DFT results

crystal & space group & functional & result \\
\hline
Ni2Mn3Nb(PO4)6 & P1, triclinic & r2SCAN+U & conduction-band effective mass at 7° from [10−1] 1.1 m₀; conduction-band effective mass at 8° from [101] 3.2 m₀; m_e* at 5° from the (010) plane normal 4.5 m₀ \\
Ca4La2As3O2 & I4/mmm, tetragonal & DFT-r2SCAN & EFG V_zz (Ca) -4.09 ×10²¹ V/m²; EFG asymmetry parameter η at the Ca site 0.27; magnitude of e²qQ/h at the Ca site 4.03 MHz; highest zero-field quadrupole resonance frequency of the Ca nuclei 0.858 MHz; EFG V_zz (La) -13.3 ×10²¹ V/m²; EFG asymmetry parameter η at the La site 0.00 \\
TbFe2Ge2 & I4/mmm, tetragonal & DFT-r2SCAN & Tb 5d electron count per atom (filled states) 2.3; Tb 5d-band center vs. E_F (occupied states) -2.77 eV; Fe 3d electron count per atom (filled states) 6.7; Fe 3d-band center vs. E_F (occupied states) -2.75 eV; Ge 4s electron count per atom (filled states) 1.4; Ge 4s-band center vs. E_F (occupied states) -9.39 eV \\
CaCuN & P4_2/mmc, tetragonal & DFT-r2SCAN & valence-band hole effective mass within the ab plane 1.0 m₀ \\
C30H22 & P-1, triclinic & r2SCAN+rVV10 & E(VB) − E(VB−1) 0.46 eV \\
Hf2TaVGe2 & Immm, orthorhombic & DFT-r2SCAN & formation energy from the elements -0.7 eV per atom \\
NdZn3 & Pnma, orthorhombic & DFT-r2SCAN & mean net atomic charge of Nd from Bader analysis 1.39 e; mean net atomic charge of Zn from Bader analysis -0.46 e \\
Pb3Ti2O7 & I4/mmm, tetragonal & r2SCAN shifted to the HSE06 gap & direct optical absorption onset E_onset at 1 μm⁻¹ 3.50 eV; computed optical absorption onset relative to E_g 0.85 eV; direct optical absorption onset E_onset at 10 μm⁻¹ 3.81 eV; direct absorption coefficient at 589 nm 0.00 per μm; photovoltaic efficiency limit of a 0.5 μm film from direct optical transitions 1.1 % \\
KSr2BiF8 & I4/mmm, tetragonal & r2SCAN with spin–orbit coupling & r²SCAN bandgap including SOC 4.90 eV \\
Tl4ThSe4 & C2/m & r2SCAN with spin–orbit coupling & spin splitting ΔE_VB 0.00 meV; α (VB spin splitting) 0.00 eV Å; conduction-band spin splitting 0.00 meV; conduction-band spin-splitting coefficient α 0.00 eV Å \\
PbPdIO6 & C2 & r2SCAN shifted to the HSE06 gap & computed optical absorption onset relative to E_g 0.16 eV; direct optical absorption onset E_onset at 10 μm⁻¹ 2.22 eV; direct absorption coefficient at 589 nm 0.00 per μm; photovoltaic efficiency limit of a 0.5 μm film from direct optical transitions 16.7 % \\
HfRhAu & I4mm, tetragonal & DFT-r2SCAN & mean net atomic charge of Hf from Bader analysis 1.80 e; mean net atomic charge of Rh from Bader analysis -0.87 e; mean net atomic charge of Au from Bader analysis -0.93 e \\